Calculated properties

Within vdW-DF-cx, Ca3Mn2N4 (C2/m) (NM calculation) is found to have a D(E) averaged from about 0.4 eV below to about 0.4 eV above EF of 0.527 states/eV per atom.
Within r²SCAN, ScIn2Se4 (Imma) (on the lattice of ScIn2S4) is found to have a D(E) averaged from about 0.4 eV below to about 0.4 eV above EF of 0.357 states/eV per atom.
Zr4In2AlGa (Cmmm) (+1% biaxial strain in the (001) plane) was studied in r²SCAN-L, where its D(E) averaged from about 0.4 eV below to about 0.4 eV above EF equals 0.659 states/eV per atom.
PdTeSe (P-3m1) was studied in rVV10, where its D(E) averaged from about 0.4 eV below to about 0.4 eV above EF equals 0.498 states/eV per atom, its Voigt–Reuss–Hill shear modulus equals 19.58 GPa, its Hill Young's modulus EH equals 53.02 GPa, its stiffness matrix element C11 equals 113.2 GPa, its stiffness matrix element C12 equals 49.49 GPa and its stiffness matrix element C13 equals 43.58 GPa.
Ti5Ni6Al (Immm) was studied in optB88-vdW, where its D(E) averaged from about 0.4 eV below to about 0.4 eV above EF equals 1.164 states/eV per atom.
Within MS-PBEl, magnetite (Fe3O4) (Fd-3m) is found to have a D(E) averaged from about 0.4 eV below to about 0.4 eV above EF of 0.503 states/eV per atom, a spin polarisation in the vicinity of the Fermi level of -76.44 % and a maximum spin magnetic moment on a single atom of 3.769 μ_B. When it is measured, the ordered moment is 3.82 μB (for Fe, A site, polarized neutron diffraction).
Within r²SCAN+rVV10, BaIn2 (Imma) is found to have a D(E) averaged from about 0.4 eV below to about 0.4 eV above EF of 0.252 states/eV per atom.
Within GGA-PBEsol, La4GeAsSe2 (Imma) (ordering with Imma symmetry, 62% of pairs unlike) is found to have a D(E) averaged from about 0.4 eV below to about 0.4 eV above EF of 0.330 states/eV per atom and a ΔE relative to the P2/m configuration of 2.458 meV/atom.
KV2Br6 (P-31m) (spins ferromagnetic) was studied in r²SCAN, where its D(E) averaged from about 0.4 eV below to about 0.4 eV above EF equals 0.605 states/eV per atom, its spin polarisation in the vicinity of the Fermi level equals 100 % and its maximum spin magnetic moment on a single atom equals 2.345 μ_B.
Within r²SCAN, BaCoBi2 (Cmcm) (NM calculation) is found to have a D(E) averaged from about 0.4 eV below to about 0.4 eV above EF of 0.714 states/eV per atom and a relative energy (reference: run with ferromagnetic initial moments) of 210.2 meV per Co atom.
TiHfZrTaSe8 (Cm) was studied in DFT-LDA, where its D(E) averaged from about 0.4 eV below to about 0.4 eV above EF equals 0.380 states/eV per atom.
Within GGA-PBEsol, Ru5Rh (C2/m) (under biaxial strain of +2.4% in the (001) plane) is found to have a D(E) averaged from about 0.4 eV below to about 0.4 eV above EF of 0.930 states/eV per atom, a strain energy per atom of 28.80 meV/atom and an average in-plane stress (tensile positive) of 13.58 GPa.